formula & symmetry & case & method & remark & result & experiment \\
\hline
tetragonal SrC2 & I4/mmm & - & DFT (PBEsol) & - & second-order elastic constant C$_{11}$ 89.59 GPa; second-order elastic constant C$_{12}$ 32.57 GPa; second-order elastic constant C$_{13}$ 15.19 GPa; second-order elastic constant C$_{33}$ 196.2 GPa; second-order elastic constant C$_{44}$ -3.79 GPa & - \\
cubic Cu$_{2}$WTa & Fm-3m, cubic & - & DFT (PBEsol) & doubtful: the cell is unstable against strain in DFT & second-order elastic constant C$_{11}$ 81.86 GPa; second-order elastic constant C$_{12}$ 304.3 GPa; second-order elastic constant C$_{44}$ 94.42 GPa & - \\
rhombohedral Ga$_{2}$Zn$_{3}$ & R-3m, rhombohedral & - & MACE-MPA-0 (machine-learned potential) & - & second-order elastic constant C$_{11}$ 76.76 GPa; second-order elastic constant C$_{12}$ 53.29 GPa; second-order elastic constant C$_{13}$ 46.34 GPa; second-order elastic constant C$_{33}$ 59.15 GPa; second-order elastic constant C$_{44}$ 4.04 GPa & - \\
B1 ZnO & - & - & DFT (PBEsol) & doubtful & second-order elastic constant C$_{11}$ 257.3 GPa & - \\
YGaPb & F-43m & - & PET-OMAD-S (machine-learned potential) & - & second-order elastic constant C$_{11}$ 53.53 GPa; second-order elastic constant C$_{12}$ 43.62 GPa; second-order elastic constant C$_{44}$ -7.69 GPa & - \\
cubic Al$_{6}$La & Pm-3m, cubic & - & MACE-MPA-0 (machine-learned potential) & doubtful: the cell is unstable against strain in DFT & second-order elastic constant C$_{11}$ 57.98 GPa; second-order elastic constant C$_{12}$ 25.33 GPa; second-order elastic constant C$_{44}$ -35.21 GPa & - \\
tetragonal Pd$_{2}$Ti & I4/mmm, tetragonal & - & DFT (r2SCAN) & doubtful: the cell is unstable against strain in DFT & second-order elastic constant C$_{11}$ 181.7 GPa; second-order elastic constant C$_{12}$ 208.9 GPa; second-order elastic constant C$_{13}$ 142.2 GPa; second-order elastic constant C$_{33}$ 239.0 GPa; second-order elastic constant C$_{44}$ 71.76 GPa & - \\
CuAl & P63/mmc & on the lattice of AgAl & PET-OMat-S (machine-learned potential) & - & second-order elastic constant C$_{11}$ 29.26 GPa; second-order elastic constant C$_{12}$ 45.42 GPa; second-order elastic constant C$_{13}$ 12.39 GPa; second-order elastic constant C$_{33}$ 84.57 GPa; second-order elastic constant C$_{44}$ 19.80 GPa & - \\
hexagonal YC$_{2}$ & P6/mmm, hexagonal & - & PET-OMat-S (machine-learned potential) & - & second-order elastic constant C$_{11}$ 84.31 GPa; second-order elastic constant C$_{12}$ 270.3 GPa; second-order elastic constant C$_{13}$ 147.2 GPa; second-order elastic constant C$_{33}$ 297.8 GPa; second-order elastic constant C$_{44}$ 167.2 GPa & - \\
HfSiC2 & R3m & - & DFT (PBEsol) & doubtful: the cell is unstable against strain in DFT & second-order elastic constant C$_{11}$ 295.2 GPa; second-order elastic constant C$_{12}$ 99.20 GPa; second-order elastic constant C$_{13}$ 101.4 GPa; second-order elastic constant C$_{33}$ 376.6 GPa; second-order elastic constant C$_{44}$ -12.51 GPa & - \\
cubic Ba & Im-3m, cubic & under 3 GPa & PET-OMAD-S (machine-learned potential) & - & second-order elastic constant C$_{11}$ 10.61 GPa; second-order elastic constant C$_{12}$ 22.33 GPa; second-order elastic constant C$_{44}$ 2.97 GPa & Ba (Im-3m) at ambient pressure: C11 = 12.6 GPa (single crystal), C12 = 8 GPa (single crystal); Ba (bcc, Im-3m) at ambient pressure: C44 = 10 GPa \\
rhombohedral NaNGeO & R3m, rhombohedral & - & vdW-DF2 & doubtful: the cell is unstable against strain in DFT & second-order elastic constant C$_{11}$ 36.47 GPa; second-order elastic constant C$_{12}$ 15.41 GPa; second-order elastic constant C$_{13}$ 19.18 GPa; second-order elastic constant C$_{33}$ 92.10 GPa; second-order elastic constant C$_{44}$ -14.94 GPa & - \\
hexagonal ordered Ta$_{0.5}$Nb$_{0.5}$Ge & P-6m2, hexagonal & - & PET-MAD-S 1.6 (machine-learned potential) & - & second-order elastic constant C$_{11}$ 164.2 GPa; second-order elastic constant C$_{12}$ 101.2 GPa; second-order elastic constant C$_{13}$ 31.04 GPa; second-order elastic constant C$_{33}$ 351.9 GPa; second-order elastic constant C$_{44}$ -14.33 GPa & - \\
Ta2CuAl5 & P4/mmm & - & EAM (force field) & - & second-order elastic constant C$_{11}$ 151.7 GPa; second-order elastic constant C$_{12}$ 166.7 GPa; second-order elastic constant C$_{13}$ 95.97 GPa; second-order elastic constant C$_{33}$ 123.7 GPa; second-order elastic constant C$_{44}$ 37.89 GPa & - \\
rutile-type RhO$_{2}$ & - & - & PET-OMAD-S (machine-learned potential) & - & second-order elastic constant C$_{11}$ 258.1 GPa; second-order elastic constant C$_{12}$ 272.3 GPa; second-order elastic constant C$_{13}$ 186.7 GPa; second-order elastic constant C$_{33}$ 535.3 GPa; second-order elastic constant C$_{44}$ 118.5 GPa & - \\
Cu3Au & Fm-3m & - & PET-OMAD-S (machine-learned potential) & doubtful: the cell is unstable against strain in DFT & second-order elastic constant C$_{11}$ 143.0 GPa; second-order elastic constant C$_{12}$ 166.4 GPa; second-order elastic constant C$_{44}$ 77.05 GPa & - \\